Simulation summary

amorphous HfO2 with 6.7 OH per nm², surface Hf atom (bonded to 6 O, and to S of the adsorbate; 3.3 Å below the adsorbate-free surface's top heavy atom) beside intact adsorbed MeSH, coverage 0.84 per nm²; PBEsol ΔSCF on r²SCAN+rVV10 geometries (remark: its lab check passed, but had no case like this; one small patch, and a learned potential made the glass; its calibration, in a metal, may not carry over; less sure for a transition metal in a compound); Hf 4f7/2 core-level binding energy (CLBE, from the surface's pre-adsorption vacuum level, aligned to one measured peak): 20.37 eV